Simulation summary

Compound & Case & Method & Remark & Result \\
\hline
clean α-Al2O3(0001) & surface Al atom (bonded to H and 3 O; 0.5 Å above the adsorbate-free surface's top heavy atom) beside reacted Si2H6 (split into H5Si2 (on O) and H (on Al)), 0.73 nm⁻² coverage & r2SCAN ΔSCF on r2SCAN+rVV10 geometries & its lab check passed, but had no case like this; its calibration, in a metal, may not carry over; other products may be lower & Al 2p3/2 binding energy (referenced to the vacuum level of the adsorbate-free surface, calibrated to one measured line) 78.47 eV \\
Ru(0001) with 1.0 O per nm² on its terrace & etch step *RuO2 + *O → RuO3(g) (the Ru is an adatom, and takes O from the terrace), 1.01 nm² cell & RPBE//r2SCAN+rVV10 & not checked against measurements & energy change on desorption of the gaseous product 2.72 eV; product desorption energy, starting from its lowest-energy adsorption mode found 3.46 eV \\
Yb-doped polar orthorhombic ZrO2 (Pca2₁) with Yb on 12.5% of cation sites and charge-compensating vacancies on 3.12% of O sites & 0 GPa, Zr28Yb4O62 quasirandom supercell, single configuration & r2SCAN meta-GGA & linear only in small fields & mean static relative permittivity at constant strain 30.1; long-axis (a) static dielectric constant, strain-clamped 22.8; clamped static relative permittivity along b 27.7; static dielectric tensor component ε33 at fixed strain, with 3 along the polar axis c 39.8 \\
β-Si3N4(0001) with 6.0 NH2 and 6.0 NH per nm² & Al atom (in AlCl2; bonded to 2 Cl, and to 3 N of the surface) of the adsorbed product of the step N-H* + AlCl3 → N-AlCl2* + HCl, coverage 0.67 per nm² & PBEsol ΔSCF on r2SCAN+rVV10 geometries & not checked against measurements; the product may have lower forms & Al 2p3/2 chemical shift referenced to the aluminum atom bonded to 3 Cl in the free AlCl3 molecule -4.26 eV \\
monoclinic (P21/c) Hf0.5Zr0.5O2 with Ta on 3.12% of cation sites and N on 1.56% of anion sites & 0 GPa, Zr16Hf15TaO63N quasirandom supercell, single configuration & r2SCAN meta-GGA & not checked against measurements & pseudocubic short-axis length 5.131 Å; intermediate pseudocubic lattice parameter 5.196 Å; longest pseudocubic lattice parameter 5.315 Å \\
bare Cu(111) & bis(cyclopentadienyl)dimethylhafnium adsorbed, 0.88 nm² cell & optB88-vdW//r2SCAN+rVV10 & not checked against measurements & adsorption energy for molecular (undissociated) adsorption, negative if favourable -0.87 eV \\
SiO2 film on the Si(001) substrate in model 2 & O atom (bonded to 2 Si at 1.65 to 1.75 Å with an angle of 142°; 2.5 Å from the defect's centre; 2.1 Å into the Si from the interface) at a regular Si-Si bond with added H (charge -1; 1.6 Å into the Si from the interface) in a stack & HSE06 ΔSCF & atoms' shifts narrowly missed their lab check; one small model of the interface; includes this model's interface dipole & O 1s binding energy shift relative to the average inside the defect-free amorphous SiO2 -2.68 eV \\
SiH(NMe2)3 adsorbed on bare rutile SnO2(110) & coverage 0.78 per nm², intact & RPBE-D3//r2SCAN+rVV10 & not checked against measurements; depends on the slab's thickness; at best metastable, as a reacted form is lower in r2SCAN+rVV10 & adsorbate binding energy Eb (more negative = stronger binding) -1.72 eV \\
amorphous InGaZnO4 generated with a cooling rate of 270 K/ps & In atom (bonded to 6 O; 3.35 Å from the defect) at an O vacancy (charge +2; the missing O was bonded to 1 In and 2 Ga; nearest metals Ga at 1.6 Å, Ga at 2.1 Å, In at 2.3 Å, In at 3.3 Å and Zn at 3.6 Å) & r2SCAN meta-GGA & not checked against measurements; a learned potential made the glass; includes a lasting rearrangement of the glass; without the cell's charged background, about 0.2 eV higher per unit of positive charge; with the core hole its sign may differ & In 1s binding energy shift without final-state effects, relative to the In average in the defect-free film -0.47 eV; initial-state ΔBE(In 1s) vs. the same atom without the defect -0.19 eV \\
H_i near the a-HfO2/a-In3GaZn2O8 interface & 3.0 Å into the amorphous In3GaZn2O8 from interface 1, bonded to 1 O at charge +1, bonded to 2 O at charge -1, Fermi level at the VBM of amorphous In3GaZn2O8, against H2 molecules & r2SCAN meta-GGA & one site in one model; probably a metastable form; not checked against measurements & formation energy, charge state 0 2.21 eV \\
interstitial H in amorphous In-Zn-O with an In/Zn atomic ratio of 1/1 & charge state q = +1, hydroxyl with r(O–Zn) = 2.06 Å, r(O–In) = 2.28, 2.29 Å and r(H···O) = 2.28 Å to the next O & r2SCAN meta-GGA & a learned potential made the glass; this method's wavenumbers just missed their lab check & ω(O-H), harmonic stretch 3632 cm⁻¹; O–H bond length 0.972 Å; QB(H) 0.58 e \\
single Au atom on unsupported 1H-phase WS2 monolayer with one W atom removed & saddle-point geometry for through-sheet diffusion & r2SCAN+rVV10 & - & sheet deformation energy 0.55 eV \\